First-principles data

Task: estimate the r2SCAN+rVV10 result for the etch step (*Si)(*SiH)SiF2 + H2O(g) → (*SiH)SiF2(OH) + *SiH (H2O breaking the Si-Si back bond; once the site has reacted with 1 HF) on Si(110), with one H on each top Si atom (1.25 nm² cell) (remark: so low a frequency is only rough).
Answer: lower limit of the transition-state imaginary vibrational frequency 140 cm-1

Task: estimate the r2SCAN+rVV10 result for the etch step (*O)SiF3 + CF4(g) → *OCF3 + SiF4(g) (CF4 breaking the last Si-O back bond; once the site has reacted with 2 HF) on SiO2 (amorphous, OH surface density 4.1/nm²) (reaction site: Si, initial bonds to F: 1.56, 1.57 and 1.57 Å, to O: 1.60 Å, bond broken: 1.60 Å, cell area: 1.45 nm²) (remark: one patch of a glass that a learned potential made; one site of one small amorphous model; the surface is metastable, as it has a lower form; so low a frequency is only rough).
Answer: lower limit of the transition-state imaginary vibrational frequency 146 cm-1

Q: What does r2SCAN+rVV10 give for the etch step (*Ge)2(*GeH)GeH + HF(g) + H2O(g) → (*Ge)(*GeH)GeHF + *GeH + H2O(g) (HF breaking the Ge-Ge back bond, with H2O as the proton's relay) on germanium (100) surface in the 2×1 reconstruction with one hydrogen atom at each end of every dimer (A_cell = 1.28 nm²)?
A: The lower limit of the transition-state imaginary vibrational frequency is 460 cm-1.

Task: estimate the r2SCAN+rVV10 result for the etch step *NH + HBr(g) → Br (on 1 Si) + *NH-H (HBr splitting its H-Br bond; once the site has reacted with 1 HBr) on unpassivated β-Si3N4 (10-10) surface (A_cell = 1.32 nm²) (remark: so low a frequency is only rough).
Answer: lower limit of the transition-state imaginary vibrational frequency 42 cm-1

Q: What does r2SCAN+rVV10 give for the reaction Cl* + AlMe2* → AlMe2Cl (ligand's removal by a reducing agent's fragment; following AlMe2Cl → AlMe2* + Cl*; the grafted Al is bonded to three Ir of the surface) on unpassivated Ir(111) surface (in-plane supercell area 1.02 nm²)?
A: The lower limit of the transition-state imaginary frequency is 99 cm-1.

Task: estimate the r2SCAN+rVV10 result for the etch step (*Ge)2(*SiH)GeH + H2O(g) + H2O(g) → (*Ge)2(*SiH)Ge(OH) + H2(g) + H2O(g) (H2O replacing H, with a second H2O as the proton's relay) on 2×1-reconstructed Si0.5Ge0.5(100) surface, one H per dimer atom (1.22 nm² slab cell) (remark: one random arrangement of the alloy).
Answer: lower limit of the imaginary vibrational frequency at the transition state 1193 cm-1

Q: What does r2SCAN+rVV10 give for the etch step (*C)3SiF + H(g) → (*C)2SiHF + *C• (H• breaking the Si-C back bond, from the Si side) on 4H-SiC(0001), with one F on each top Si atom (0.98 nm² cell) (remark: on the hexagonally stacked one of this polytype's two terraces; so low a frequency is only rough)?
A: The lower limit of the transition-state imaginary vibrational frequency is 176 cm-1.